* CdS [P63mc, #186], CB electrons: HSE06 + spin-orbit coupling thermoelectric power (TEP) at 900 K with doping of 1e+20 per cubic centimetre -80 uV/K